Computed values

r²SCAN+rVV10 run on C13H13BrO4S (space group P-1) finished: atomic volume = 10.2 Å3/atom
DFT-r2SCAN run on In12CuLa4 (space group Im-3m) finished: atomic volume = 26.0 Å3/atom